Simulation summary

crystal & case & theory & remark & maximum void radius (center to nearest nucleus) at 21% strain [Å] & maximum relative lateral slip of neighbor atoms at 21% strain [Å] \\
\hline
Zr substituting for Al at the Σ5 (210)[001] symmetric tilt grain boundary in CsCl-type NiAl & Zr boundary coverage Γ = 1/(0.37 nm²), extension normal to the boundary at 0 K with the in-plane lattice clamped, bicrystal with 88 sites, least width 5.7 Å and 14 Å between adjacent boundaries, its length with clean boundaries defining zero strain & DFT (r2SCAN) & not fully relaxed & 3.1 & 3.5 \\